1. (0001) surface of β-Si3N4 terminated by F (6.0 nm⁻²) and NH (6.0 nm⁻²), etch step (*N)2(*NH)SiF + CF4(g) → (*N)2SiF2 + *NH(CF3) (CF4 breaking the Si-N back bond (to *NH)), simulation cell of 1.50 nm²: rev-vdW-DF2//r2SCAN+rVV10 (remark: r2SCAN+rVV10 missed its lab check on barriers; a structure isn't fully relaxed) activation barrier (from the adsorbed state) 4.21 eV, transition-state energy (relative to the separated reactants) 4.01 eV, reverse barrier (from an intermediate) 1.38 eV, overall barrier (largest rise from any state to a later one) 4.21 eV
2. clean GaAs(111)B-2×2, reaction Zn(C2H5)2(g) → ZnC2H5* + C2H5* (dissociative adsorption) at two atoms of one trimer (bare As and bare As), 1.66 nm² cell: HSE06-D3(BJ)//r2SCAN+rVV10 (remark: r2SCAN+rVV10 missed its lab check on barriers) activation barrier (from the adsorbed state) 0.64 eV, transition-state energy (relative to the separated reactants) -0.06 eV, reverse barrier 1.51 eV, overall barrier (largest rise from any state to a later one) 0.64 eV
3. Ge(111), with one H on each top Ge atom, etch step (*Ge)GeH2F + HCl(g) → *GeH + GeH2ClF(g) (HCl breaking the last Ge-Ge back bond), 1.25 nm² cell: HSE06-D3(BJ)//r2SCAN+rVV10 (remark: r2SCAN+rVV10 missed its lab check on barriers) activation barrier (from the adsorbed state) 1.53 eV, transition-state energy (relative to the separated reactants) 1.18 eV, reverse barrier (from the adsorbed products) 1.46 eV
4. amorphous SiO2 with 4.1 F per nm², ligand transfer F* + SiCl3(CH3) → Cl* + SiFCl2(CH3), which hands Cl to a top Si atom (originally bonded to 3 O and 1 F), 1.45 nm² cell: ωB97M-V//r2SCAN+rVV10 (remark: r2SCAN+rVV10 missed its lab check on barriers; one patch of a glass that a learned potential made; the surface is metastable, as it has a lower form) activation barrier (from the adsorbed state) 1.98 eV, transition-state energy (relative to the separated reactants) 1.44 eV, reverse barrier (from the adsorbed products) 1.74 eV, overall barrier (largest rise from any state to a later one, desorption included) 1.98 eV
5. (010) YF3 surface, ligand transfer F* + Si(CH3)4 → CH3* + SiF(CH3)3, which hands CH3 to a top Y atom (originally bonded to 8 F), surface area of 1.66 nm² per cell: ωB97M-V//r2SCAN+rVV10 (remark: r2SCAN+rVV10 missed its lab check on barriers) activation barrier (from the adsorbed state) 2.26 eV, transition-state energy (relative to the separated reactants) 1.81 eV, reverse barrier (from the adsorbed products) 1.32 eV, overall barrier (largest rise from any state to a later one, desorption included) 2.26 eV
6. Si0.5Ge0.5(100)-(2×1), with one Cl on each dimer atom, etch step (*Ge)(*Si)GeCl2 + H(g) → (*Ge)GeHCl2 + *Si• (H• breaking the Ge-Si back bond, from the Ge side; once the site has reacted with 1 Cl2), at a site with one Ge that starts bonded to Cl at 2.18, Cl at 2.27, Si at 2.44 and Ge at 2.52 Å, whose 2.44 Å bond breaks, 1.22 nm² cell: HSE06-D3(BJ)//r2SCAN+rVV10 (remark: this method missed its lab check on barriers; a lower path may exist; for an etchant aimed at that atom, though a free one may go elsewhere; includes the strain of a crowded layer; one random arrangement of the alloy; semilocal DFT tends to lower or remove radicals' barriers) activation barrier (from the adsorbed state) 0.12 eV, transition-state energy (relative to the separated reactants) 0.11 eV, reverse barrier 1.50 eV, overall barrier (largest rise from any state to a later one) 0.12 eV
7. H-terminated Si(110) (one H per surface Si atom), etch step (*Si)(*SiH)2Si• + CF3I(g) → (*Si)(*SiH)2SiI + CF3(g) (the dangling bond taking I from CF3I), simulation cell of 1.25 nm²: HSE06-D3(BJ)//r2SCAN+rVV10 (remark: this method missed its lab check on barriers; a barrierless path may exist; semilocal DFT tends to lower or remove radicals' barriers; the saddle may be that of another motion) activation barrier (from the adsorbed state) 0.01 eV, transition-state energy (relative to the separated reactants) -0.32 eV, reverse barrier (from the adsorbed products) 0.55 eV, overall barrier (largest rise from any state to a later one, desorption included) 0.12 eV
8. GaF3(01-12) at its fivefold site, ligand transfer F* + Hhfac → hfac* + HF, which hands hfac to a top Ga atom (originally bonded to 5 F), 2.01 nm² cell: r2SCAN+rVV10 (remark: this method missed its lab check on barriers; a lower path may exist) activation barrier (from the adsorbed state) 1.65 eV, transition-state energy (relative to the separated reactants) -0.08 eV, reverse barrier (from the adsorbed products) 1.17 eV
9. a-TiSi2O6, reaction Si-O + H2O → Si-OH + H-O of one molecule with one Si-O bond, for one 1.61 Å Si–O bond chosen for a low-energy transition state, attacked Si bonded to 4 O, leaving O bonded to 1 Si and 2 Ti at 111° and 138° to that bond: r2SCAN+rVV10 (remark: barely checked against measurements; a learned potential made the glass; other bonds change too; probably about 0.2 eV too low, to judge by coupled cluster on molecules; the search is unsure in glasses with a metal; includes the molecule's move from another atom, where it may react more easily; the attacked bond doesn't fully break) activation barrier (from the molecule's lowest state beside the bond) 0.96 eV
10. a-Si2N2O (1.7 NH2 nm⁻², 3.4 OH nm⁻², 3.4 NH nm⁻²), etch step (*NH)(*O)Si(OH)2 + H2O(g) + H2O(g) → (*O)Si(OH)3 + *NH2 + H2O(g) (H2O breaking the Si-N back bond, with a second H2O as the proton's relay; once the site has reacted with 1 H2O), Si site with initial Si-O bond lengths of 1.62, 1.63 and 1.66 Å and Si-N of 1.71 Å, cleavage of the 1.71 Å bond, 1.18 nm² surface cell: HSE06-D3(BJ)//r2SCAN+rVV10 (remark: r2SCAN+rVV10 missed its lab check on barriers; a higher saddle may lie on the way; its edge-sharing tetrahedra may be unusually reactive; one patch of a glass that a learned potential made; one site of one small amorphous model; the surface is metastable, as it has a lower form) activation barrier (from the adsorbed state) 2.27 eV, transition-state energy (relative to the separated reactants) 0.75 eV, reverse barrier (from the adsorbed products) 0.50 eV, overall barrier (largest rise from any state to a later one, desorption included) 2.34 eV
11. a-Hf2Si2O5N2, reaction Hf-O + NH3 → Hf-NH2 + H-O of one molecule with one Hf-O bond, at one representative 2.33 Å Hf–O bond, attacked Hf coordinated by 5 O and 2 N, leaving O by 1 Si and 2 Hf at 87° and 108° to that bond: rev-vdW-DF2 on r2SCAN+rVV10 geometries (remark: barely checked against measurements; a learned potential made the glass; other bonds change too; probably about 0.2 eV too low, to judge by coupled cluster on molecules; the search is unsure in glasses with a metal; includes the molecule's move from another atom, where it may react more easily; the attacked bond doesn't fully break) activation barrier (from the molecule's lowest state beside the bond) 1.35 eV
12. bare HfO2(-111) slab of the monoclinic polymorph, reaction WF5* → WF4* + F* (further dissociation; following WF6 → WF5* + F*; the grafted W is bonded to two O of the surface), A = 1.31 nm² per surface cell: ωB97M-V//r2SCAN+rVV10 (remark: not checked against measurements; the saddle may be that of another motion) activation barrier 0.39 eV, reverse barrier 1.23 eV, overall barrier (largest rise from any state to a later one) 0.39 eV
13. hydroxylated bixbyite In2O3(111), OH_br density = 3.4 nm⁻² (br = bridging), reaction O-H* + Sn(tBu)(NMe2)3 → O-Sn(tBu)(NMe2)2* + HNMe2 (first ligand exchange), A = 1.78 nm² per surface cell: rev-vdW-DF2//r2SCAN+rVV10 (remark: r2SCAN+rVV10 missed its lab check on barriers) activation barrier (from the adsorbed state) -0.12 eV, transition-state energy (relative to the separated reactants) -1.39 eV, reverse barrier (from the adsorbed products) 0.15 eV
14. β-ZrF4(100) with one added ZrF4 unit, ligand transfer F* + HBr → Br* + HF, which hands Br to the added Zr atom (originally bonded to 6 F), 1.54 nm² cell: r2SCAN+rVV10 (remark: this method missed its lab check on barriers) activation barrier (from the adsorbed state) 0.36 eV, transition-state energy (relative to the separated reactants) -0.16 eV, reverse barrier (from the adsorbed products) 0.19 eV
15. hydroxylated hexagonal La2O3(0001) at a coverage of 10.0 OH per nm², reaction O-La(iPrCp)2* + H2O → O-La(iPrCp)(OH)* + iPrCpH (co-reactant's ligand exchange; following O-H* + La(iPrCp)3 → O-La(iPrCp)2* + iPrCpH; the grafted La is bonded to one O and two OH of the surface), A = 1.20 nm² per surface cell: RPBE//r2SCAN+rVV10 (remark: r2SCAN+rVV10 missed its lab check on barriers; the barrier may be largely the molecule's release from another site) activation barrier (from the adsorbed state) 0.58 eV, transition-state energy (relative to the separated reactants) 0.41 eV, reverse barrier (from the adsorbed products) 0.28 eV
16. (10-10) surface of fluorinated wurtzite-type ZnO, 11.9 F atoms/nm², ligand transfer F* + Sn(acac)2 → acac* + SnF(acac), which hands acac to a top Zn atom (originally bonded to 4 F and 1 O), surface area of 1.34 nm² per cell: RPBE//r2SCAN+rVV10 (remark: r2SCAN+rVV10 missed its lab check on barriers; a higher saddle may lie on the way; a lower path may exist; the barrier may be largely the molecule's release from another site; the saddle may be that of another motion; the surface is metastable, as it has a lower form) activation barrier (from the adsorbed state) 1.17 eV, transition-state energy (relative to the separated reactants) 1.27 eV, reverse barrier (from the adsorbed products) 0.32 eV
17. otherwise clean AlN(10-10) surface, reaction SiH4(g) + NH2* → NH(SiH3)* + H2(g) (exchange with a surface group; the two bonds swap partners) at a surface Al atom, H on an adjacent N, 1.23 nm² surface cell: RPBE//r2SCAN+rVV10 (remark: not checked against measurements; other bonds change too) activation barrier (from the adsorbed state) 1.67 eV, transition-state energy (relative to the separated reactants) 1.61 eV, reverse barrier (from the adsorbed products) 2.05 eV
18. clean Si0.5Ge0.5(001)-(2×1) surface, pseudomorphically strained to Si (−2.0% strain), reaction S (adatom) + Si (top layer) → S (top layer) + Si (adatom) (an adatom's exchange into the top layer), A = 2.36 nm² per surface cell: RPBE//r2SCAN+rVV10 (remark: not checked against measurements; its electronic state is in doubt; one random arrangement of the alloy) activation barrier 1.57 eV, reverse barrier 1.14 eV
19. otherwise clean GaN(10-10) surface, reaction H* + H* → H2(g) (recombinative desorption) at two top atoms that face each other across a trough (Ga-H and N-H), A = 1.32 nm² per surface cell: rev-vdW-DF2//r2SCAN+rVV10 (remark: r2SCAN+rVV10 missed its lab check on barriers) activation barrier 1.31 eV, reverse barrier (from the adsorbed products) 0.13 eV, overall barrier (largest rise from any state to a later one, desorption included) 1.31 eV
20. bare Al(111) surface, reaction NH2* → NH* + H* (ligand's decomposition on a metal; following NH3 → NH2* + H), A = 1.10 nm² per surface cell: rev-vdW-DF2//r2SCAN+rVV10 (remark: not checked against measurements) activation barrier 1.19 eV, reverse barrier 1.49 eV
21. anatase TiO2 (101) surface without adsorbates, etch step F2(g) → F (on 1 O) + F (on 1 Ti) (F2 breaking its F-F bond), simulation cell of 1.16 nm²: r2SCAN+rVV10 (remark: not checked against measurements) activation barrier (from the adsorbed state) 0.01 eV, transition-state energy (relative to the separated reactants) -0.29 eV, reverse barrier 1.87 eV, overall barrier (largest rise from any state to a later one) 0.01 eV
22. bare amorphous Al2O3, etch step *OH + *OH → *O + H2O(g) (H2O forming from OH and a neighbouring OH; once the site has reacted with 2 HF), at a site with one O that starts bonded to H at 0.97, Al at 1.86 and Al at 1.87 Å, whose 0.97 Å bond breaks, 1.11 nm² cell: RPBE//r2SCAN+rVV10 (remark: not checked against measurements; one patch of a glass that a learned potential made; the initial surface may have a lower form) activation barrier 1.31 eV, reverse barrier (from the adsorbed products) 0.08 eV
23. bare Pt(111) surface, reaction MoCl5 → MoCl4* + Cl* (dissociative adsorption), A = 1.07 nm² per surface cell: rev-vdW-DF2//r2SCAN+rVV10 (remark: r2SCAN+rVV10 missed its lab check on barriers; its electronic state is in doubt) activation barrier (from the adsorbed state) 0.16 eV, transition-state energy (relative to the separated reactants) -2.36 eV, reverse barrier 0.22 eV
24. GaSb(110) clean surface, reaction GeH4(g) → GeH3* + H* (dissociative adsorption; GeH3 goes to the Ga atom and H to the Sb atom) at two bonded surface atoms (bare Ga and bare Sb), A = 1.58 nm² per surface cell: rev-vdW-DF2//r2SCAN+rVV10 (remark: r2SCAN+rVV10 missed its lab check on barriers) activation barrier (from the adsorbed state) 0.98 eV, transition-state energy (relative to the separated reactants) 0.70 eV, reverse barrier 0.67 eV, overall barrier (largest rise from any state to a later one) 0.98 eV